| formula | space group | theory | remark | heat of formation [eV/atom] |
|---|---|---|---|---|
| CaAl₂Po₄ | No. 97 | DFT-PBEsol | - | -0.5 |
| Pd₆SiC₂ | No. 174 | hybrid DFT (HSE06) | doubtful: it includes the strain energy of another functional's geometry | 0.2 |
| VCr₅ | No. 65 | DFT (r2SCAN) | doubtful: it includes the strain energy of another functional's geometry | 0.2 |
| RuCu₃Co₅ | No. 119 | DFT (r2SCAN) | - | 0.7 |
| CaPtGa₆ | No. 123 | vdW-DF-C09 | doubtful: it includes the strain energy of another functional's geometry | -0.5 |
| K2MnI6 | Fm-3m | optB86b-vdW | doubtful: it includes the strain energy of another functional's geometry | -1.1 |
| ZrSn3S7Te | P3m1 | hybrid DFT (HSE06) | doubtful: it includes the strain energy of another functional's geometry | -0.7 |
| LaRhPdSbAs | No. 129 | OFR2 | doubtful: it includes the strain energy of another functional's geometry | -1.0 |